At the DFT (r2SCAN) level, O-site Ge in Bi2O2Se (space group I4/mmm) (1/10 substitution) shows a lattice constant a of 4.025 Å, a lattice constant c of 12.40 Å, a mean distance from the doped site to its 4 nearest neighbours of 2.748 Å and a change in volume per atom of 7.916 %.
At the DFT (r2SCAN) level, TaTi5O12 (space group C2/m) shows a lattice constant a of 8.842 Å, a lattice constant b of 6.577 Å and a lattice constant c of 7.186 Å.